When GeSiCSn [P3m1] is calculated with PET-MAD-S 1.6 (machine-learned potential), the volume per atom is 18.4 Å³ per atom. When PbZrO3 [Amm2] (+2% biaxial strain in the (001) plane) is calculated with RPBE (remark: doubtful), the directionally averaged hole effective mass (harmonic mean) is 0.660 m0. We ran GGA-PBE on SrPbZr2O6 [I-42m] and found that its volume per atom is 14.2 Å³ per atom. We ran PBE+D3(BJ) on Cd2ZnCl6 [C2/m] (+1.6% equibiaxial strain in (010)) and found that its longest Cd bond length in the first coordination shell is 2.692 Å and its lattice strain perpendicular to the (010) planes is -0.898 %. We ran GGA-PBEsol on Cu3TaAs2I2 [Cmm2] (+0.75% equibiaxial strain in (010)) and found that its volume per atom is 24.1 Å³ per atom. We ran PET-OMat-S (machine-learned potential) on BaCaVO4 [I4mm] (-1.5% equibiaxial strain in (100)) and found that its volume per atom is 14.2 Å³ per atom. We ran GGA-PBEsol on InAlO3 [R3m] (-3% equibiaxial strain in (11-20)) (remark: doubtful) and found that its longest Al bond length in the first coordination shell is 1.888 Å. We ran GGA-PBE on Hf3ZrN4 [Pm-3m] and found that its formation energy from the elements is -1.76 eV per atom.